Calculated properties

scandium niobate in P-4m2 by DFT (PBEsol) -> mass density 5.370 g/cc, average distance from each atom to its closest neighbor 2.003 Å, a-axis lattice constant 3.480 Å, c lattice constant 5.155 Å, mean Sc-site bond distance (CN = 4) 2.040 Å
BaFe2TiO6 in P4/mmm by DFT (PBEsol) (remark: doubtful) -> DOS within ~0.2 eV of EF 0.622 states/eV per atom, spin polarisation near the Fermi level -71.00 %, maximum site-projected spin moment 2.273 Bohr magnetons